{"formula": "Al5P2As3", "sg": "Cm", "case": "(010) surface, 7.9 Å film", "xc": "revPBE+D3(BJ)", "remark": "doubtful: it includes the strain energy of another functional's geometry", "E_surf [J m-2]": 1.1}
{"formula": "Mg2CdHg2S2Te3", "sg": "Cm", "case": "(010) surface, 6.5 Å film", "xc": "PET-OMat-S (machine-learned potential)", "E_surf [J m-2]": 0.2}
{"formula": "BiTaS4", "sg": "Cm", "case": "neutral Ta vacancy, 36-atom cell, from the pure elements", "xc": "r2SCAN+D3(BJ)-ATM", "defect formation enthalpy ΔH_f [eV]": 4.9}
{"formula": "Bi2Sb2SeTe5", "sg": "Pm", "xc": "HSE06@PBE", "computed band-gap energy [eV]": 0.4}
{"formula": "PtCu5 intermetallic", "sg": "C2/m", "case": "(100) surface, 15.7 Å film", "xc": "DFT (r2SCAN)", "work function [eV]": 4.5}
{"formula": "NaLuS2", "sg": "R-3m", "case": "(11-20) surface, 5.8 Å film", "xc": "DFT (PBE)", "ionisation energy [eV]": 4.3}
{"formula": "Nb2AlC MAX phase", "case": "(10-10) surface, 5.4 Å film", "xc": "DFT (r2SCAN)", "work function [eV]": 4.3}
{"formula": "GeSiO4", "sg": "C2221", "case": "(110) surface, 5.0 Å film", "xc": "vdW-DF-cx", "remark": "doubtful: it includes the strain energy of another functional's geometry", "E_surf [J m-2]": 0.7}
{"formula": "CoPd intermetallic", "sg": "R-3m", "case": "(10-10) surface, 5.3 Å film", "xc": "DFT (PBEsol)", "mean NN distance [Å]": 2.451, "vertical distance between the film's topmost and bottommost nuclei [Å]": 4.626, "minimum nearest-neighbour distance [Å]": 2.363}
{"formula": "copper indium oxide (CuIn2O4)", "sg": "I41/amd", "case": "neutral Li interstitial, 28-atom cell, from the pure elements", "xc": "DFT (PBEsol)", "defect formation enthalpy ΔH_f [eV]": -2.6}
{"formula": "TaIrCo2 intermetallic", "sg": "P4/mmm", "case": "Ir-site Ag, 1 in 8", "xc": "DFT (PBEsol)", "remark": "doubtful: it includes the strain energy of another functional's geometry", "substitution energy [eV]": 1.9}
{"formula": "antimony tribromide", "sg": "R-3", "case": "2D sheet, 1 layer", "xc": "PBE0@PBE", "ionisation energy [eV]": 7.8}